First-principles data

Within DFT (r2SCAN), a neutral Zn vacancy in wurtzite ZnS (P63mc) (Zn-rich) is found to have an energy of formation of 4.59 eV.
A neutral O-site vacancy (V$_{\mathrm{O}}$) in m-lanthanum niobate (under oxygen-rich conditions) was studied in DFT (r2SCAN), where its energy of formation equals 6.10 eV.
A neutral Se vacancy in WMo3Se8 (P63/mmc) (Se-rich) was studied in r2SCAN+rVV10, where its energy of formation equals 3.02 eV.
Within DFT (r2SCAN), a neutral O vacancy in ScAl(BO3)2 (R-3) (O-rich) is found to have an energy of formation of 7.03 eV.
A neutral Ca-site vacancy (V$_{\mathrm{Ca}}$) in CF-type monocalcium aluminate (under calcium-rich conditions) was studied in DFT (r2SCAN), where its energy of formation equals 8.52 eV.
Within r2SCAN+U, a neutral O-site vacancy (V$_{\mathrm{O}}$) in MnO$_{6}$SbSr$_{2}$ (I4/m) (under oxygen-rich conditions) is found to have an energy of formation of 4.03 eV.
Within r2SCAN+U, a neutral O vacancy in Sr2FeTiO6 (P4/mmm) (O-rich) is found to have an energy of formation of 0.84 eV.
A neutral Se-site vacancy (v$_{\mathrm{Se}}$) in sulvanite-type copper vanadium selenide (under selenium-rich conditions) was studied in DFT (r2SCAN), where its energy of formation equals 3.55 eV.
Within DFT (r2SCAN), a neutral O-site vacancy (V$_{\mathrm{O}}$) in copper(II) molybdate-III (under oxygen-rich conditions) is found to have an energy of formation of 2.56 eV.
A neutral O-site vacancy (V$_{\mathrm{O}}$) in Ca$_{2}$NbO$_{6}$Sc (P2$_{1}$/c) (under oxygen-rich conditions) was studied in DFT (r2SCAN), where its energy of formation equals 6.87 eV.
A neutral O-site vacancy (V$_{\mathrm{O}}$) in CuLiO$_{2}$ (C2/m) (under oxygen-rich conditions) was studied in DFT (r2SCAN), where its energy of formation equals 2.01 eV.
Within DFT (r2SCAN), a neutral O-site vacancy (V$_{\mathrm{O}}$) in MgO$_{6}$TeZr (P321) (under oxygen-rich conditions) is found to have an energy of formation of 3.40 eV.
A neutral N-site vacancy (V$_{\mathrm{N}}$) in AlLaN$_{2}$ (I$\bar{4}$2d) (under nitrogen-rich conditions) was studied in DFT (r2SCAN), where its energy of formation equals 4.24 eV.
A neutral O-site vacancy (V$_{\mathrm{O}}$) in Al$_{2}$As$_{3}$BO$_{12}$ (C2) (under oxygen-rich conditions) was studied in DFT (r2SCAN), where its energy of formation equals 2.69 eV.
Within DFT (r2SCAN), a neutral Al-site vacancy (V$_{\mathrm{Al}}$) in beryllium aluminum oxide (Pnma) (under aluminum-rich conditions) is found to have an energy of formation of 12.83 eV.
A neutral S-site vacancy (V$_{\mathrm{S}}$) in S$_{4}$SnZr (P$\bar{3}$m1) (under sulfur-rich conditions) was studied in r2SCAN+rVV10, where its energy of formation equals 2.25 eV.
Within DFT (r2SCAN), a neutral Al vacancy in LiAlO2 (R-3m) (Al-rich) is found to have an energy of formation of 11.91 eV.
A neutral O-site vacancy (V$_{\mathrm{O}}$) in Ag$_{2}$O$_{7}$SbTe (Imma) (under oxygen-rich conditions) was studied in DFT (r2SCAN), where its energy of formation equals 0.40 eV.
A neutral Se vacancy in YCuSe2 (P3m1) (Se-rich) was studied in DFT (r2SCAN), where its energy of formation equals 3.45 eV.
Within DFT (PBE), a neutral Ti-site vacancy (V$_{\mathrm{Ti}}$) in Pt$_{3}$Ti (I4/mmm) (under titanium-rich conditions) is found to have an energy of formation of 3.90 eV.
A neutral O vacancy in AlAsO4 (P3121) (O-rich) was studied in DFT (r2SCAN), where its energy of formation equals 3.45 eV.
Within DFT (r2SCAN), a neutral O-site vacancy (V$_{\mathrm{O}}$) in FeNbO$_{6}$Ra$_{2}$ (I4/mmm) (under oxygen-rich conditions) is found to have an energy of formation of 3.36 eV.
A neutral O-site vacancy (V$_{\mathrm{O}}$) in Co$_{3}$CsO$_{6}$ (P$\bar{3}$1m) (under oxygen-rich conditions) was studied in DFT (r2SCAN), where its energy of formation equals 2.71 eV.
A neutral N-site vacancy (V$_{\mathrm{N}}$) in Be$_{4}$N$_{4}$Sr$_{3}$Te (I4/mcm) (under nitrogen-rich conditions) was studied in DFT (r2SCAN), where its energy of formation equals 5.00 eV.
A neutral Cl vacancy in rock-salt TlCl (Fm-3m) (Cl-rich) was studied in r2SCAN+rVV10, where its energy of formation equals 3.53 eV.
A neutral Zn-site vacancy (V$_{\mathrm{Zn}}$) in BeK$_{4}$O$_{4}$Zn (I222) (under zinc-rich conditions) was studied in DFT (r2SCAN), where its energy of formation equals 3.98 eV.
A neutral O-site vacancy (V$_{\mathrm{O}}$) in AgCdO$_{7}$Sb$_{2}$ (Imma) (under oxygen-rich conditions) was studied in DFT (r2SCAN), where its energy of formation equals 1.13 eV.
A neutral Ag-site vacancy (V$_{\mathrm{Ag}}$) in AgNa$_{3}$O$_{2}$ (Ibam) (under silver-rich conditions) was studied in DFT (r2SCAN), where its energy of formation equals 1.30 eV.
A neutral O-site vacancy (V$_{\mathrm{O}}$) in CoO$_{6}$SbSr$_{2}$ (P$\bar{1}$) (under oxygen-rich conditions) was studied in DFT (r2SCAN), where its energy of formation equals 2.84 eV.
A neutral O-site vacancy (V$_{\mathrm{O}}$) in Ba$_{2}$MnNiO$_{6}$ (P$\bar{3}$m1) (under oxygen-rich conditions) was studied in r2SCAN+U, where its energy of formation equals 2.21 eV.
Within r2SCAN+U, a neutral O-site vacancy (V$_{\mathrm{O}}$) in Mn$_{7}$O$_{12}$Si (I4$_{1}$/acd) (under oxygen-rich conditions) is found to have an energy of formation of 3.28 eV.
Within DFT (r2SCAN), a neutral Se-site vacancy (V$_{\mathrm{Se}}$) in Cs$_{2}$Cu$_{2}$Se$_{4}$Ti (P4$_{2}$/mcm) (under selenium-rich conditions) is found to have an energy of formation of 3.95 eV.